Simulation summary

Mo(C6H6)2 adsorbed on a full inhibitor layer of bis(dimethylamino)dimethylsilane (bound by SiMe2(NMe2)2 → SiC4H12N* + C2H6N*; 1.1 per nm²), less one molecule per cell, on clean TiN(100) (1.78 nm² cell, gas at 10 Pa) was studied in transition-state theory on rev-vdW-DF2//r²SCAN+rVV10 (remark: not checked against measurements; a structure isn't fully relaxed; its electronic state is in doubt; with estimated vibrations), where its log10 of the equilibrium site occupancy (fraction of sites) by the intact molecule at 250 °C, neglecting reactions equals -5.7. Within hybrid DFT (HSE06), interstitial H in Si2N2O in Cmc21 (net spin 1 μB at charge 0 and 0 μB at charge -1) (remark: one charge is never the lowest (negative U)) is found to have a configuration coordinate displacement ΔQ for the 0/-1 transition of 3.53 amu^½ Å and a largest atom displacement on changing charge state, 0/-1 of 1.42 angstrom. The band of the bend of CH bonded to two C and Hf (the 4th highest in wavenumber of 5 such; 2 modes per cell) at the reacting site before the step O-H* + O-Hf(C5H5)(NMe2)2* → (O)2Hf(C5H5)(NMe2)* + HNMe2 (earlier: HfCp(NMe2)3 binds at O-H and loses NMe2 as HNMe2) on SiO2 (amorphous, surface OH: 4.1 nm⁻²) (1.5 nm² cell) was studied in DFT (PBEsol) (remark: not checked against measurements; one small patch, and a learned potential made the glass), where its infrared band strength per cell for out-of-plane polarisation equals 0.2 km/mol. the gas-phase reaction [Mg(vinyl)2]2 → 2 Mg(vinyl)2 was studied in a collision-limit estimate on PBE0-D3(BJ) (remark: not checked against measurements), where its log10 of an upper bound on the high-pressure rate constant in s⁻¹ at 200 °C equals 4.1, its log10 of an upper bound on the high-pressure rate constant in s⁻¹ at 300 °C equals 6.8 and its log10 of an upper bound on the high-pressure rate constant in s⁻¹ at 400 °C equals 8.7. Within r²SCAN-D4/SMD//B3LYP-D4, H3PO4-mediated Al–O bond scission in the Al2O3 model cluster Al(OH)2(H2O)-OAl(OH)2(H2O) in water (3 further explicit waters, etchant at 1 mol/L, a path on which the metal first binds the new group) (remark: this method missed its lab check; includes the metal's uptake of water; the metal may hold too few waters; forms with a further bridge, which can be much lower, were left out) is found to have a Gibbs free energy of the reactant complex relative to the separated reactants at 25 °C of -26.6 kJ mol⁻¹, an activation free energy from the separated reactants to the first transition state (Al–O bond formation) at 25 °C of -8.6 kJ mol⁻¹, a free energy at 25 °C of the intermediate with the bond unbroken and a new non-aqua ligand on the metal centre, relative to the isolated reactants of -69.5 kJ mol⁻¹, a Gibbs free energy of TS2 (Al–O bond cleavage) relative to the separated reactants at 25 °C of -21.7 kJ mol⁻¹ and a relative Gibbs energy of the post-reaction complex (25 °C, separated reactants as zero) of -51.9 kJ mol⁻¹. Ta on W's site in amorphous WN (mean over sites) was studied in RPBE on r²SCAN geometries (remark: not checked against measurements; a learned potential made the glass; sites were chosen for an easy hop of the host's atom), where its ΔE‡ for the hop into a neighboring W vacancy equals 1.09 eV. Cl at the Si position (Cl_Si) in ditantalum silicide (Ta2Si) in I4/mcm was studied in PBEsol + defect scattering theory (remark: not checked against measurements; spin-orbit coupling would change it), where its Tr(Δρ0)/(3c) (c → 0) equals 20.6 μΩ cm per at.%. antipolar Pbca-ZrO2 with 6.25% of the host cations replaced by zinc and 3.12% of the oxygen sites left vacant to compensate (stress-free, one quasi-random Zr30Zn2O62 cell) was studied in r²SCAN+rVV10 (remark: not checked against measurements), where its shortest cell edge in the pseudocubic setting equals 5.038 angstrom, its intermediate-length cell edge in the pseudocubic setting equals 5.110 angstrom and its largest pseudocubic lattice parameter equals 5.219 angstrom.